polar orthorhombic (Pca21) Hf0.5Zr0.5O2 with Ba on 6.25% of the cation sites and compensating vacancies on 3.12% of the O sites, (111) film at 0% biaxial strain, one quasi-random Hf15Zr15Ba2O62 cell / r²SCAN+rVV10 / Bader charge of Ba (average) 1.53 e / Bader charge of Hf (average) 2.72 e / Bader charge of Zr (average) 2.68 e / Bader charge of O (average) -1.35 e